Simulation summary

compound	symmetry	system	method	remark	result
dimerized silicon (100)-(2×1) with one Si–H bond per dimer atom	-	reaction Si-H* + ZrI4 → Si-ZrI3* + HI (ligand exchange on a hydrogen-ended surface), simulation box cross-sectional area: 1.18 nm2	HSE06-D3(BJ)//r²SCAN+rVV10	not checked against measurements	activation energy from the adsorbed state 1.49 eV; saddle-point energy relative to the reactant asymptote 0.66 eV; transition-state energy relative to the adsorbed products 0.09 eV; overall activation energy (maximum energy increase from any state to any later state, including desorption) 1.66 eV
gas-phase ligand exchange VOCl3 + Al(N(CH3)2)3 → VO(N(CH3)2)Cl2 + Al(N(CH3)2)2Cl	-	-	ωB97M-V//ωB97X-D3(BJ)	not checked against measurements	ΔH_rxn at 298 K -103.8 kJ/mol; free enthalpy of reaction ΔrG at 100 °C and 1 bar -112.0 kJ/mol; free enthalpy of reaction ΔrG at 200 °C and 1 bar -114.1 kJ/mol; free enthalpy of reaction ΔrG at 300 °C and 1 bar -116.2 kJ/mol; free enthalpy of reaction ΔrG at 400 °C and 1 bar -118.3 kJ/mol
antipolar Pbca-ZrO2 with 3.12% of the host cations replaced by scandium and 3.12% by vanadium	-	fully relaxed, single Zr30ScVO64 SQS	r²SCAN+rVV10	-	effective coordination number (ECN) of O 3.4; average bond length lav of O 2.133 angstrom
cubic tantalum	No. 229	indium replacing tantalum at the pure screw (1/2)⟨111⟩ dislocation, 1/2⟨111⟩ dislocation, line along ⟨111⟩, one defect every 8.5 Å along the dislocation	r²SCAN on PBEsol geometries	this method missed its lab check	segregation energy to the dislocation, sign chosen so that positive means attraction 0.04 eV
reaction HI* → H* + I* on Rh(111) precovered with 1.9 acac per nm²	-	1.57 nm² cell, acac: acetylacetonate	rev-vdW-DF2	this method missed its lab check on clean surfaces' barriers; the saddle is mainly another motion than the bond's breaking	reaction barrier measured from the adsorbed reactant 0.04 eV; activation energy of the reverse reaction from the separately adsorbed products 2.04 eV
oxygen vacancy near the interface of (0001)-oriented GaN with Al2SiO5	-	4.8 Å into amorphous Al2SiO5 from interface 2 (N face, (000-1), of GaN), site bonded to 3 Al, EF at the GaN VBM, relative to O2 molecules	r2SCAN meta-GGA	one site in one model; includes a wider rearrangement of the stack; not converged with the cell's size; a lower structure may be missing; not checked against measurements	defect formation energy E_f for q = +2 -0.51 eV
Hf substituted at the Ti position in non-crystalline Ru50Ti50	-	mean value over the sites sampled	PBEsol on r²SCAN geometries	not checked against measurements; a learned potential made the glass; some hops don't start from their lowest state; only 1 site gave a value; sites were chosen for an easy hop of the host's atom	binding energy to a neighboring Ti vacancy (positive = attractive) -0.03 eV; ΔE‡ for the hop into a neighboring Ti vacancy 0.49 eV
hydroxylated wurtzite ZnO(0001), with 5.6 bridging OH per nm²	-	ordered monolayer of the aminosilane C10H17NSi (O-H* + R-SiMe2(NMe2) → O-SiMe2R* + HNMe2, R = phenyl), 2.77 molecules per square nanometre, with 2 in the computational cell	rev-vdW-DF2	this kind of calculation missed its lab check; the polar slab has an unscreened field; such tilts were far too large; includes a rearrangement of the surface	average angle between the molecular tails and the surface normal 42 degrees
the gas-phase ligand exchange Sc(MeCp)3 + Al(CH3)3 → Sc(MeCp)2(CH3) + Al(MeCp)(CH3)2	-	-	PW6B95-D3(BJ)//ωB97X-D3(BJ)	not checked against measurements	H(TS) − ΣH(isolated starting reactants) at 298 K for step 1 of 2 on the singlet path -10.6 kJ/mol
P42/nmc-phase Hf0.5Zr0.5O2 with 3.12% Sr cation substitution, charge-compensated by vacancies on 1.56% of O sites, plus uncompensated vacancies on another 1.56% of O sites	-	fully relaxed, single Zr16Hf15SrO62 SQS	r²SCAN+rVV10	the tetragonal cell is distorted, and is tetragonal only on average	density ρ 8.083 g cm⁻³; effective frequency of the polar lattice vibrations 251 1/cm
RhSi	Pnma	K migration by the vacancy mechanism, on Si's site, paired with a vacancy of Si, axes b < a < c, rich limits set by the pure elements or spontaneous vacancies, ignoring other compounds	PBEsol on r²SCAN geometries	the same calculation in r2SCAN missed its lab check; diffusion in real samples may be far faster	activation energy for diffusion including vacancy formation in the rhodium-rich limit 2.24 eV; activation energy for diffusion including vacancy formation in the silicon-rich limit 4.01 eV
β-Ga2O3	C2/m	Ce on Ga's site, octahedral Ga site, charge +1	HSE06 hybrid DFT	-	d_Ce–O (2 nearest O) 2.13 angstrom; spring constant along the Ce–O axis for each of the 2 nearest O atoms 9.9 eV/Å²; Ce–O distance (3rd nearest O atom) 2.14 angstrom; k_stretch(Ce–O) for the 3rd nearest O 9.2 eV/Å²; 4th shortest Ce–O interatomic distance 2.25 angstrom; bond-stretching force constant k between Ce and its 4th closest O atom 5.9 eV/Å²
B substituting for Si at the coincidence NiSi2–α-quartz interface (Si-terminated NiSi2(111), O-terminated SiO2(0001))	-	A = 0.88 nm² per solute, coincidence lattice of 7:4 surface meshes, azimuthal rotation 19.1°, SiO2 strained by 2.4% and 2.4%	r2SCAN meta-GGA	not checked against measurements; an idealized interface, with no sites tried inside the SiO2; the partner has distorted	lowest segregation energy, referenced to a substitutional site in bulk NiSi2 (negative values favour segregation) -1.05 eV
NH3 adsorbed on Al/Co-terminated CoAl(110) precovered with 6.6 AlCl per nm²	-	0.91 nm² cell	RPBE//rev-vdW-DF2	the same calculation in rev-vdW-DF2 missed its lab check on clean surfaces	Ead (negative = bound) -0.25 eV; change in adsorption energy relative to the clean surface (positive = weaker binding) 0.24 eV
a-TiSi2O6	-	reaction Si-O + NH3 → Si-NH2 + H-O of one molecule with one Si-O bond, for cleavage of an individual 1.64 Å Si–O bond chosen for a low-lying transition state, target Si bearing 4 O, departing O shared by 1 Si and 1 Ti, bridging angle 140°	r²SCAN on r²SCAN+rVV10 geometries	barely checked against measurements; a learned potential made the glass; other bonds change too; probably about 0.2 eV too low, to judge by coupled cluster on molecules; the search is unsure in glasses with a metal; includes the molecule's move from another atom, where it may react more easily	ETS − E(lowest state of the molecule beside the bond) 1.05 eV
non-crystalline SiOCN with 11 atom % H (represented by Si40O40N18C10H14)	-	reaction Si-O + CH3OH → Si-OCH3 + H-O of one molecule with one Si-O bond, a single typical 1.6 Å bond between the attacked Si (bound to 3 O, 1 C) and the leaving O (bound to 2 Si, bond angle 120°)	r²SCAN+rVV10	not checked against measurements; the glass is a bond-switching model	initial-state energy (molecule next to the bond) referenced to the free gas and the bare glass -0.81 eV
(100) LiF surface	-	ligand transfer F* + B(CH3)3 → CH3* + BF(CH3)2, which hands CH3 to a top Li atom (originally bonded to 5 F), periodic surface cell, 1.18 nm² in area	r²SCAN+rVV10	-	ZPE correction to E_ads before reaction 0 eV
amorphous InGaZnO4 with 6.9 OH/nm²	-	band of the umbrella of CH3 bonded to Al (one mode per cell) at the reacting site after the step O-H* + O-AlMe2* → (O)2AlMe* + CH4 (earlier: AlMe3 monomer binds at O-H and loses Me as CH4), computational cell 1.2 nm² in area	r²SCAN+rVV10	such values missed their lab check in r2SCAN+rVV10; one small patch, and a learned potential made the glass; noisy force constants; the product may have lower forms	harmonic vibrational wavenumber ν̃ 1210 1/cm; harmonic frequency with H replaced by D 954 1/cm
amorphous SiO2 with 4.1 OH/nm²	-	reaction O-H* + O-GeF3* → (O)2GeF2* + HF (later ligand exchange; following O-H* + GeF4 → O-GeF3* + HF; the grafted Ge is bonded to one O and one OH of the surface), slab model with a 1.45 nm² lateral cell	RPBE//r²SCAN+rVV10	r2SCAN+rVV10 missed its lab check on barriers; one patch of a glass that a learned potential made	forward reaction barrier, Ea,fwd 0.96 eV; barrier for the back reaction of the adsorbed products 0.60 eV
amorphous Ga-Zn-O with Ga:Zn = 1:5	-	Zn atom (bonded to 4 O; 3.04 Å from the defect) at interstitial H (charge -1; as a hydroxyl; nearest metals Ga at 2.4 Å, Zn at 2.4 Å, Zn at 2.8 Å, Zn at 3.0 Å and Zn at 3.1 Å)	r2SCAN meta-GGA	not checked against measurements; a learned potential made the glass; metals trap two of the electrons, and in HSE06 such forms are almost never as stable as charge +1; includes a lasting rearrangement of the glass; without the cell's charged background, about 0.2 eV higher per unit of positive charge; with the core hole its sign may differ	initial-state Zn 1s core-level binding energy shift relative to the Zn average in the defect-free film -0.07 eV; initial-state Zn 1s core-level shift (CLS) from the same atom's binding energy in the pristine structure -0.39 eV
amorphous Ga-Zn-O with Ga:Zn = 1:2	-	O atom (bonded to 1 Ga and 3 Zn at 1.90 to 2.19 Å), pristine structure from quench run 3	r2SCAN meta-GGA	such values missed their lab check; a learned potential made the glass	¹⁷O NMR quadrupolar coupling parameter C_Q 3.03 MHz; quadrupolar asymmetry 0.39
Ge4Se3S	P-1	I on Se's site, an ordered alloy, on the 2i site with 3 Ge neighbours at a mean 2.57 Å	r²SCAN+rVV10	-	dNN(I–Ge) at q = +1 2.83 angstrom; displacement of I from the lattice site in charge state +1 0.03 angstrom; dNN(I–Ge) at q = -1 2.94 angstrom; displacement of I from the lattice site in charge state -1 0.12 angstrom
tetragonal (P42/nmc) ZrO2 with Sr on 6.25% of the cation sites and Nb on 12.5% of the cation sites	-	stress-free, one quasi-random Zr26Nb4Sr2O64 cell	HSE06 hybrid DFT	not checked against measurements; the tetragonal cell is distorted, and is tetragonal only on average	mean optical dielectric constant 4.65
H2* → 2 H* on PF3-precovered Ir(111) (2.9 PF3/nm²)	-	slab area 1.03 × 10⁻¹⁴ cm² per cell	harmonic transition-state theory on optB88-vdW//rev-vdW-DF2	the same calculation in rev-vdW-DF2 missed its lab check on clean surfaces' barriers; a stray imaginary mode, so a lower structure may lie near; the saddle is mainly another motion than the bond's breaking	base-10 logarithm of the forward reaction rate constant in s⁻¹ at 200 °C 10.4; base-10 logarithm of the forward reaction rate constant in s⁻¹ at 300 °C 10.7; base-10 logarithm of the forward reaction rate constant in s⁻¹ at 400 °C 10.9; base-10 logarithm of the per-site reverse rate constant in s⁻¹ at 300 °C and unit coverages 6.6; log10 γ (reaction probability per gas-phase collision with the surface, no blocking by the layer, 300 °C) -0.6